Computed values

| Formula | Space group | System | Method | Remark | Result |
|---|---|---|---|---|---|
| MgHg7S5Se3 | P3m1 | - | HSE06 | - | computed band gap 0.23 eV |
| Sn5SSe5Te4 | P3m1 | (0001)-plane biaxial strain: -2% | r²SCAN+D3(BJ) | - | lattice constant a 3.839 Å; lattice constant c 32.59 Å; density 6.110 g/cm³; mean distance to the nearest neighbour 2.766 Å; shortest distance from Te to its first shell of neighbours 2.890 Å; longest distance from Te to its first shell of neighbours 2.898 Å |
| Rb2CoF6 | Fm-3m | under uniaxial strain of -1.2% in the [001] direction | AM05 | - | net magnetic moment 0.11 μB per atom |
| Cd3PbTe4 | P-43m | - | r²SCAN | - | computed band gap 0.77 eV |
| ZrTi3S8 | R-3m | - | rVV10 | - | formation energy -1.48 eV per atom |
| Cr3RuAl4 | P4/mmm | - | r²SCAN+rVV10 | - | reflectance at 589 nm 47.81 %; refractive index at 589 nm 3.439; extinction coefficient at 589 nm 2.579; refractive index at 193 nm 2.373; extinction coefficient at 193 nm 1.859 |
| PtCu | C2/m | - | vdW-DF3-opt1 | - | computed band gap 0.00 eV |
| Ba2MgSO6 | Fm-3m | - | PBEsol | - | lowest optical phonon at the zone centre (negative if imaginary) 146.0 cm⁻¹; mean electronic relative permittivity 4.261; long-wavelength refractive index (mean over directions) 2.064; birefringence (extraordinary less ordinary index) 0.000 |
| Ru6Al4SiGe | C2/m | under uniaxial strain of +0.5% in the [100] direction | r²SCAN | - | reflectance at 589 nm 24.87 %; refractive index at 589 nm 2.331; extinction coefficient at 589 nm 1.146; refractive index at 193 nm 2.607; extinction coefficient at 193 nm 1.155 |
| Ti2Pd2GaSb | Ama2 | - | PBEsol | doubtful: it relaxed to a cell whose proportions differ from the given one's by over 8% | hole mass (harmonic mean over directions) 1.021 m_e; energy relative to the I-42d order -1.534 meV/atom |
| Lu2IrCo | P4/mmm | pressurized to 10 GPa | vdW-DF-cx | doubtful: the k-mesh, or the interpolation on it, may be too coarse | density of states within about 0.2 eV of the Fermi level 0.429 states/eV per atom |
| Cu2Te | P4/nmm | - | LDA | doubtful: it includes the strain energy of another functional's geometry | energy relative to the C2/m structure 86.41 meV/atom |